| Formula | Case | Functional | Remark | Result |
|---|---|---|---|---|
| Si0.5Ge0.5(100)-(2×1), with one H on each dimer atom, after adsorbing 4.9 HCl per nm² | 1.23 nm² cell | r²SCAN+rVV10 | a rebuilt layer, which a real surface needn't reach; one random arrangement of the alloy; this method missed its lab check on level shifts | E_HOMO of the slab (vs. vacuum level) -5.66 eV; conduction band minimum of the slab relative to vacuum -4.04 eV |
| the gas-phase reaction Al(CH3CH(CH2)CH3)F2 → AlHF2 + CH3C(CH2)CH3 | - | ωB97M(2)//PBE0-D3(BJ) | not checked against measurements | ΔH_298K of reaction 111.5 kJ/mol |